Computed values

Tl2ZrBr5F (I4mm)
functional: r²SCAN+rVV10
formation enthalpy: -1.63 eV/atom